DFT results

zirconium titanium nickel silicide (ZrTiNi2Si2) (P-4m2, No. 115) was studied in DFT (PBEsol), where its incompressibility equals 164 GPa. intermetallic Sc2TiIn (P4/mmm, No. 123) was studied in DFT (PBEsol), where its incompressibility equals 79 GPa. Within HSE06 hybrid DFT, MnFe2Pb3 (Cmmm) is found to have an incompressibility of 56 GPa. Within EAM (force field), intermetallic CoPd2Ni5 (Cmmm, No. 65) is found to have an incompressibility of 160 GPa. Within PET-OMAD-S (machine-learned potential), strontium lanthanum ruthenium silicide (SrLaRu2Si2) (P4mm, No. 99) is found to have an incompressibility of 56 GPa. Within DFT-LDA, intermetallic TiNiPb (F-43m, No. 216) (at the lattice parameters of TiPtPb) is found to have an incompressibility of 63 GPa. Within DFT (PBEsol), sodium silver arsenide (Na3Ag3As2) (R-3m, No. 166) is found to have an incompressibility of 35 GPa. AsAt3 (R-3) was studied in r2SCAN+D3(BJ), where its incompressibility equals 14 GPa. Within EAM (force field), intermetallic MoW6Al (R-3m, No. 166) is found to have an incompressibility of 253 GPa. Within PET-OMat-S (machine-learned potential), scandium titanium bismuth oxide (ScTi2BiO6) (I4mm, No. 107) is found to have an incompressibility of 96 GPa. Pd7Cu (I4/mmm) was studied in GFN1-xTB (tight binding), where its incompressibility equals 139 GPa. Within DFT-LDA, B2 NiTi (Pm-3m, No. 221) is found to have an incompressibility of 191 GPa. Experiment gives it a bulk modulus of 140 GPa (B2).